Computed values

- In<sub>2</sub>Bi<sub>2</sub>S<sub>3</sub>O<sub>3</sub> (P1, #1): MACE-MPA-0 (machine-learned potential) bulk modulus 67 GPa
- CrWV<sub>2</sub>Ta<sub>2</sub> (P4mm, #99): r2SCAN+rVV10 formation energy per atom 0.03 eV/atom
- MnGaP2O8 (C2): HSE06 formation energy per atom -2.18 eV/atom
- Al<sub>3</sub>Cu<sub>2</sub>Rh (P4/mmm, #123): GGA-PBEsol formation energy per atom -0.50 eV/atom